Within r2SCAN+rVV10, monoclinic (P21/c) ZrO2 with La on 9.38% of the cation sites and V on 9.38% of the cation sites (stress-free, one quasi-random Zr26La3V3O64 cell) is found to have an average Born effective charge of La of 4.33 e, an average Born effective charge of Zr of 5.39 e, an average Born effective charge of V of 5.51 e and an average Born effective charge of O of -2.65 e.